CaAu2In2 [P-1], Cd substituting for In (5-fold site), 1 in 12
functional: r2SCAN+SOC
remark: doubtful: it includes the strain energy of another functional's geometry
substitution energy: 0.21 eV